DFT results

OsS2 in Pnnm, (100) surface, 18.0 Å film
functional: HSE06 hybrid DFT
remark: doubtful: the k-mesh, or the interpolation on it, may be too coarse
work function: 5.36 eV

rhombohedral CoSb2Te4 in No. 166, ultrathin sheet, 1L
functional: rev-vdW-DF2
work function: 4.24 eV

HfSeTe in P3m1, sheet, 1 layer
functional: DFT-LDA
work function: 5.08 eV

rocksalt InN, (001) surface plane, film 7.0 angstroms in thickness
functional: DFT (PBE)
remark: doubtful
work function: 4.20 eV

rhombohedral VSiC2 in No. 160, (11-20) surface plane, film 7.7 angstroms in thickness
functional: DFT-LDA
work function: 4.61 eV

orthorhombic Ag2PdO2 in No. 71, (100) surface plane, film 10.7 angstroms in thickness
functional: r2SCAN meta-GGA
work function: 4.86 eV

MoPt2, slab cut parallel to the (001) plane, thickness t ≈ 12 Å
functional: DFT (PBEsol)
work function: 5.57 eV

Sc2PtZn, slab cut parallel to the (110) plane, around 9 angstroms thick, outermost scandium swapped out for magnesium
functional: DFT (PBE)
work function: 3.47 eV